Computed values

compound & symmetry & theory & remark & result \\
\hline
Heusler AlHfNi2 & - & r2SCAN + Boltzmann transport & this method missed its lab check; the mean free path is too short for Boltzmann transport to be reliable & electron mean free path λ at 295 K, from the ρλ product and the phonon-limited resistivity 2.46 nm; current-weighted electron MFP at 295 K 2.92 nm \\
tetragonal Be2Nb3 & P4/mbm & RPBE + Boltzmann transport & the same calculation in r2SCAN missed its lab check; the mean free path is too short for Boltzmann transport to be reliable & electron mean free path λ along a at 295 K, from the ρλ product and the phonon-limited resistivity 2.20 nm; electron mean free path λ along c at 295 K, from the ρλ product and the phonon-limited resistivity 2.56 nm; current-weighted average electronic mean free path in the a direction at 295 K 2.57 nm; current-weighted average electronic mean free path in the c direction at 295 K 2.88 nm \\
tetragonal Ta2Si (ditantalum silicide) & I4/mcm & RPBE + Boltzmann transport & the same calculation in r2SCAN missed its lab check & electron mean free path λ along a at 295 K, from the ρλ product and the phonon-limited resistivity 4.03 nm; electron mean free path λ along c at 295 K, from the ρλ product and the phonon-limited resistivity 4.79 nm; current-weighted average electronic mean free path in the a direction at 295 K 4.52 nm; current-weighted average electronic mean free path in the c direction at 295 K 5.45 nm \\
B2 PdLu & - & r2SCAN + Boltzmann transport & this method missed its lab check & electron mean free path λ at 295 K, from the ρλ product and the phonon-limited resistivity 10.8 nm; current-weighted electron MFP at 295 K 11.1 nm \\
LaPd & Cmcm & r2SCAN+SOC + Boltzmann transport & the same calculation in r2SCAN missed its lab check & electron mean free path λ along a at 295 K, from the ρλ product and the phonon-limited resistivity 5.44 nm; b-axis electron mean free path at 295 K, ρλ/ρ_ph 5.40 nm; electron mean free path λ along c at 295 K, from the ρλ product and the phonon-limited resistivity 5.31 nm; current-weighted average electronic mean free path in the a direction at 295 K 5.82 nm; current-weighted electron MFP along b at 295 K 5.60 nm; current-weighted average electronic mean free path in the c direction at 295 K 5.51 nm \\
Pt2Al3 & P-3m1 & PBEsol + Boltzmann transport & the same calculation in r2SCAN missed its lab check & electron mean free path λ along a at 295 K, from the ρλ product and the phonon-limited resistivity 27.7 nm; electron mean free path λ along c at 295 K, from the ρλ product and the phonon-limited resistivity 30.1 nm; current-weighted average electronic mean free path in the a direction at 295 K 29.4 nm; current-weighted average electronic mean free path in the c direction at 295 K 31.9 nm \\
Cu2As & P4/nmm & RPBE + Boltzmann transport & the same calculation in r2SCAN missed its lab check & electron mean free path λ along a at 295 K, from the ρλ product and the phonon-limited resistivity 6.16 nm; electron mean free path λ along c at 295 K, from the ρλ product and the phonon-limited resistivity 6.26 nm; current-weighted average electronic mean free path in the a direction at 295 K 6.53 nm; current-weighted average electronic mean free path in the c direction at 295 K 6.38 nm \\
orthorhombic Nb2B3 & Cmcm & RPBE + Boltzmann transport & the same calculation in r2SCAN missed its lab check & electron mean free path λ along a at 295 K, from the ρλ product and the phonon-limited resistivity 8.92 nm; b-axis electron mean free path at 295 K, ρλ/ρ_ph 8.62 nm; electron mean free path λ along c at 295 K, from the ρλ product and the phonon-limited resistivity 9.49 nm; current-weighted average electronic mean free path in the a direction at 295 K 9.85 nm; current-weighted electron MFP along b at 295 K 9.38 nm; current-weighted average electronic mean free path in the c direction at 295 K 10.3 nm \\
NaTl-type ZnLi & - & r2SCAN + Boltzmann transport & this method missed its lab check & electron mean free path λ at 295 K, from the ρλ product and the phonon-limited resistivity 11.7 nm; current-weighted electron MFP at 295 K 12.2 nm \\
cubic Rh2P (dirhodium phosphide) & Fm-3m & r2SCAN + Boltzmann transport & this method missed its lab check & electron mean free path λ at 295 K, from the ρλ product and the phonon-limited resistivity 24.8 nm; current-weighted electron MFP at 295 K 25.3 nm \\
4H-elemental silver & - & r2SCAN+SOC + Boltzmann transport & - & electron mean free path λ along a at 295 K, from the ρλ product and the phonon-limited resistivity 43.2 nm; electron mean free path λ along c at 295 K, from the ρλ product and the phonon-limited resistivity 46.6 nm; current-weighted average electronic mean free path in the a direction at 295 K 45.1 nm; current-weighted average electronic mean free path in the c direction at 295 K 47.6 nm \\
tetragonal Co2YSi2 & I4/mmm & r2SCAN+SOC + Boltzmann transport & the same calculation in r2SCAN missed its lab check & electron mean free path λ along a at 295 K, from the ρλ product and the phonon-limited resistivity 11.2 nm; electron mean free path λ along c at 295 K, from the ρλ product and the phonon-limited resistivity 13.7 nm; current-weighted average electronic mean free path in the a direction at 295 K 12.5 nm; current-weighted average electronic mean free path in the c direction at 295 K 14.3 nm \\
tetragonal Co2YB2 & I4/mmm & r2SCAN + Boltzmann transport & this method missed its lab check & electron mean free path λ along a at 295 K, from the ρλ product and the phonon-limited resistivity 12.5 nm; electron mean free path λ along c at 295 K, from the ρλ product and the phonon-limited resistivity 10.8 nm; current-weighted average electronic mean free path in the a direction at 295 K 13.0 nm; current-weighted average electronic mean free path in the c direction at 295 K 11.6 nm \\
hexagonal Rh3W & P6_3/mmc & PBEsol + Boltzmann transport & the same calculation in r2SCAN missed its lab check & electron mean free path λ along a at 295 K, from the ρλ product and the phonon-limited resistivity 5.57 nm; electron mean free path λ along c at 295 K, from the ρλ product and the phonon-limited resistivity 4.81 nm; current-weighted average electronic mean free path in the a direction at 295 K 7.54 nm; current-weighted average electronic mean free path in the c direction at 295 K 6.38 nm \\
hexagonal Cd2Lu & P6/mmm & RPBE + Boltzmann transport & the same calculation in r2SCAN missed its lab check; the phonons aren't converged; the lattice has imaginary phonons at 295 K in one or more functionals & electron mean free path λ along a at 295 K, from the ρλ product and the phonon-limited resistivity 7.25 nm; electron mean free path λ along c at 295 K, from the ρλ product and the phonon-limited resistivity 5.66 nm; current-weighted average electronic mean free path in the a direction at 295 K 7.73 nm; current-weighted average electronic mean free path in the c direction at 295 K 6.16 nm \\
tungsten aluminum boride MAB phase & - & r2SCAN+SOC + Boltzmann transport & the same calculation in r2SCAN missed its lab check & electron mean free path λ along a at 295 K, from the ρλ product and the phonon-limited resistivity 11.3 nm; b-axis electron mean free path at 295 K, ρλ/ρ_ph 8.88 nm; electron mean free path λ along c at 295 K, from the ρλ product and the phonon-limited resistivity 11.0 nm; current-weighted average electronic mean free path in the a direction at 295 K 13.3 nm; current-weighted electron MFP along b at 295 K 9.83 nm; current-weighted average electronic mean free path in the c direction at 295 K 13.3 nm \\
tetragonal Os2LaSi2 & I4/mmm & RPBE + Boltzmann transport & the same calculation in r2SCAN missed its lab check & electron mean free path λ along a at 295 K, from the ρλ product and the phonon-limited resistivity 7.62 nm; electron mean free path λ along c at 295 K, from the ρλ product and the phonon-limited resistivity 8.13 nm; current-weighted average electronic mean free path in the a direction at 295 K 8.10 nm; current-weighted average electronic mean free path in the c direction at 295 K 8.58 nm \\
cubic zirconium trialuminide & - & RPBE + Boltzmann transport & the same calculation in r2SCAN missed its lab check & electron mean free path λ at 295 K, from the ρλ product and the phonon-limited resistivity 9.40 nm; current-weighted electron MFP at 295 K 9.90 nm \\
ZrNi2Si2 & I4/mmm & PBEsol + Boltzmann transport & the same calculation in r2SCAN missed its lab check & electron mean free path λ along a at 295 K, from the ρλ product and the phonon-limited resistivity 7.48 nm; electron mean free path λ along c at 295 K, from the ρλ product and the phonon-limited resistivity 8.43 nm; current-weighted average electronic mean free path in the a direction at 295 K 8.53 nm; current-weighted average electronic mean free path in the c direction at 295 K 9.34 nm \\
orthorhombic ReAl6 & Cmcm & RPBE + Boltzmann transport & the same calculation in r2SCAN missed its lab check & electron mean free path λ along a at 295 K, from the ρλ product and the phonon-limited resistivity 5.95 nm; b-axis electron mean free path at 295 K, ρλ/ρ_ph 6.14 nm; electron mean free path λ along c at 295 K, from the ρλ product and the phonon-limited resistivity 4.93 nm; current-weighted average electronic mean free path in the a direction at 295 K 6.64 nm; current-weighted electron MFP along b at 295 K 7.03 nm; current-weighted average electronic mean free path in the c direction at 295 K 5.80 nm \\
C40 TaSi2 & P6222 & PBEsol + Boltzmann transport & the same calculation in r2SCAN missed its lab check & electron mean free path λ along a at 295 K, from the ρλ product and the phonon-limited resistivity 4.77 nm; electron mean free path λ along c at 295 K, from the ρλ product and the phonon-limited resistivity 8.89 nm; current-weighted average electronic mean free path in the a direction at 295 K 5.65 nm; current-weighted average electronic mean free path in the c direction at 295 K 12.0 nm \\
B2 ScAl & Pm-3m & PBEsol + Boltzmann transport & the same calculation in r2SCAN missed its lab check & electron mean free path λ at 295 K, from the ρλ product and the phonon-limited resistivity 13.0 nm; current-weighted electron MFP at 295 K 13.3 nm \\
NaCl-type tin monophosphide & - & PBEsol + Boltzmann transport & the same calculation in r2SCAN missed its lab check & electron mean free path λ at 295 K, from the ρλ product and the phonon-limited resistivity 12.9 nm; current-weighted electron MFP at 295 K 13.3 nm \\
Cu2TiAl & Fm-3m & r2SCAN + Boltzmann transport & this method missed its lab check & electron mean free path λ at 295 K, from the ρλ product and the phonon-limited resistivity 7.41 nm; current-weighted electron MFP at 295 K 7.60 nm \\